Simulation summary

DD-r2SCAN run on diamond cubic Si in Fd-3m, interstitial N, in its lowest form at each charge finished: algebraically smallest eigenvalue of Pij, the elastic dipole tensor, in the 0 charge state (positive if the crystal expands) = -8.7 eV, intermediate principal elastic dipole component, charge 0 (sign convention: positive = expansive) = 4.1 eV, highest principal component of the elastic dipole tensor, P_max (charge state 0, positive for expansion of the host) = 13.0 eV
r2SCAN run on alpha-quartz SiO2 in P3221, As on Si's site, in its lowest form at each charge (remark: not checked against measurements) finished: lowest eigenvalue of the elastic dipole tensor in charge state -1, with the Fermi level at the VBM (positive for lattice expansion) = 2.5 eV, intermediate principal component of the defect elastic dipole in charge state -1, Fermi energy at the valence-band maximum, positive for a defect that expands the host = 3.9 eV, largest elastic dipole eigenvalue at charge -1, Fermi energy at the valence-band maximum (positive if the lattice expands) = 7.7 eV
DD-r2SCAN run on zinc-blende InP in F-43m, Ti on In's site, in its lowest form at each charge finished: algebraically smallest eigenvalue of Pij, the elastic dipole tensor, in the 0 charge state (positive if the crystal expands) = -2.8 eV, intermediate principal elastic dipole component, charge 0 (sign convention: positive = expansive) = -2.8 eV, highest principal component of the elastic dipole tensor, P_max (charge state 0, positive for expansion of the host) = -1.6 eV
DD-r2SCAN run on rutile tin dioxide, pair made of a vacancy on the O sublattice and a vacancy on the O sublattice (V_{O}–V_{O}), most stable configuration of each charge state (remark: not checked against measurements) finished: lowest eigenvalue of the elastic dipole tensor in charge state +2, with the Fermi level at the VBM (positive for lattice expansion) = -7.5 eV, intermediate principal component of the defect elastic dipole in charge state +2, Fermi energy at the valence-band maximum, positive for a defect that expands the host = -1.7 eV, largest elastic dipole eigenvalue at charge +2, Fermi energy at the valence-band maximum (positive if the lattice expands) = 11.1 eV
HSE06 run on hexagonal gallium nitride, Ir interstitial defect (Ir_{i}), most stable configuration of each charge state (remark: not checked against measurements) finished: lowest eigenvalue of the elastic dipole tensor in charge state +1, with the Fermi level at the VBM (positive for lattice expansion) = 24.7 eV, intermediate principal component of the defect elastic dipole in charge state +1, Fermi energy at the valence-band maximum, positive for a defect that expands the host = 25.8 eV, largest elastic dipole eigenvalue at charge +1, Fermi energy at the valence-band maximum (positive if the lattice expands) = 32.0 eV
PBEsol run on wurtzite aluminum nitride in #186, He interstitial defect (He_{i}), lowest-energy structure on the migration pathway (remark: not checked against measurements) finished: algebraically smallest eigenvalue of Pij, the elastic dipole tensor, in the 0 charge state (positive if the crystal expands) = 3.2 eV, intermediate principal elastic dipole component, charge 0 (sign convention: positive = expansive) = 4.2 eV, highest principal component of the elastic dipole tensor, P_max (charge state 0, positive for expansion of the host) = 4.2 eV
r2SCAN run on monoclinic hafnium oxide in #14, Pd incorporated on the Hf sublattice (Pd_{Hf}), most stable configuration of each charge state (remark: not checked against measurements) finished: algebraically smallest eigenvalue of Pij, the elastic dipole tensor, in the 0 charge state (positive if the crystal expands) = -9.8 eV, intermediate principal elastic dipole component, charge 0 (sign convention: positive = expansive) = -0.9 eV, highest principal component of the elastic dipole tensor, P_max (charge state 0, positive for expansion of the host) = 4.7 eV
HSE06 run on β-silicon nitride, P interstitial defect (P_{i}), lowest-energy structure on the migration pathway (remark: not checked against measurements) finished: lowest eigenvalue of the elastic dipole tensor in charge state -1, with the Fermi level at the VBM (positive for lattice expansion) = 4.4 eV, intermediate principal component of the defect elastic dipole in charge state -1, Fermi energy at the valence-band maximum, positive for a defect that expands the host = 8.2 eV, largest elastic dipole eigenvalue at charge -1, Fermi energy at the valence-band maximum (positive if the lattice expands) = 9.0 eV
HSE06 run on monoclinic gallium oxide, P incorporated on the O sublattice (P_{O}), most stable configuration of each charge state (remark: not checked against measurements) finished: lowest eigenvalue of the elastic dipole tensor in charge state +1, with the Fermi level at the VBM (positive for lattice expansion) = 7.3 eV, intermediate principal component of the defect elastic dipole in charge state +1, Fermi energy at the valence-band maximum, positive for a defect that expands the host = 21.7 eV, largest elastic dipole eigenvalue at charge +1, Fermi energy at the valence-band maximum (positive if the lattice expands) = 22.7 eV
HSEsol run on HfSiO4 in I41/amd, Sn on Hf's site, in its lowest form at each charge (remark: not checked against measurements) finished: lowest eigenvalue of the elastic dipole tensor in charge state -2, with the Fermi level at the VBM (positive for lattice expansion) = 26.8 eV, intermediate principal component of the defect elastic dipole in charge state -2, Fermi energy at the valence-band maximum, positive for a defect that expands the host = 26.8 eV, largest elastic dipole eigenvalue at charge -2, Fermi energy at the valence-band maximum (positive if the lattice expands) = 29.1 eV
r2SCAN run on α-alumina, pair made of a vacancy on the O sublattice and F incorporated on the O sublattice (V_{O}–F_{O}), lowest-energy structure on the migration pathway (remark: the pair may not be bound; a rival form or path lies close; not checked against measurements) finished: lowest eigenvalue of the elastic dipole tensor in charge state +3, with the Fermi level at the VBM (positive for lattice expansion) = -0.1 eV, intermediate principal component of the defect elastic dipole in charge state +3, Fermi energy at the valence-band maximum, positive for a defect that expands the host = 4.2 eV, largest elastic dipole eigenvalue at charge +3, Fermi energy at the valence-band maximum (positive if the lattice expands) = 27.2 eV
r2SCAN run on ordered Hf0.5Zr0.5O2 in #7, Ta incorporated on the Hf sublattice (Ta_{Hf}), chemically ordered alloy, most stable configuration at every charge state (remark: the supercell may bias an open shell's anisotropy; not checked against measurements) finished: algebraically smallest eigenvalue of Pij, the elastic dipole tensor, in the 0 charge state (positive if the crystal expands) = -3.0 eV, intermediate principal elastic dipole component, charge 0 (sign convention: positive = expansive) = -2.1 eV, highest principal component of the elastic dipole tensor, P_max (charge state 0, positive for expansion of the host) = -1.1 eV
r2SCAN run on bixbyite indium oxide in #206, pair made of a vacancy on the O sublattice and N incorporated on the O sublattice (V_{O}–N_{O}), most stable configuration of each charge state (remark: not checked against measurements) finished: lowest eigenvalue of the elastic dipole tensor in charge state +1, with the Fermi level at the VBM (positive for lattice expansion) = 2.7 eV, intermediate principal component of the defect elastic dipole in charge state +1, Fermi energy at the valence-band maximum, positive for a defect that expands the host = 4.4 eV, largest elastic dipole eigenvalue at charge +1, Fermi energy at the valence-band maximum (positive if the lattice expands) = 6.6 eV
HSE06 run on zinc-blende ZnSe in #216, pair made of a H interstitial defect and a H interstitial defect (H_{i}–H_{i}), most stable configuration of each charge state (remark: the pair may not be bound; not checked against measurements) finished: lowest eigenvalue of the elastic dipole tensor in charge state +2, with the Fermi level at the VBM (positive for lattice expansion) = 11.0 eV, intermediate principal component of the defect elastic dipole in charge state +2, Fermi energy at the valence-band maximum, positive for a defect that expands the host = 12.8 eV, largest elastic dipole eigenvalue at charge +2, Fermi energy at the valence-band maximum (positive if the lattice expands) = 15.6 eV
r2SCAN run on boron nitride (BN) in #216, native N interstitial (N_{i}), most stable configuration of each charge state (remark: not checked against measurements) finished: algebraically smallest eigenvalue of Pij, the elastic dipole tensor, in the 0 charge state (positive if the crystal expands) = 11.2 eV, intermediate principal elastic dipole component, charge 0 (sign convention: positive = expansive) = 22.9 eV, highest principal component of the elastic dipole tensor, P_max (charge state 0, positive for expansion of the host) = 44.9 eV
r2SCAN run on monoclinic zirconia, Rh incorporated on the Zr sublattice (Rh_{Zr}), most stable configuration of each charge state (remark: the supercell may bias an open shell's anisotropy; not checked against measurements) finished: algebraically smallest eigenvalue of Pij, the elastic dipole tensor, in the 0 charge state (positive if the crystal expands) = -11.0 eV, intermediate principal elastic dipole component, charge 0 (sign convention: positive = expansive) = -1.3 eV, highest principal component of the elastic dipole tensor, P_max (charge state 0, positive for expansion of the host) = 3.6 eV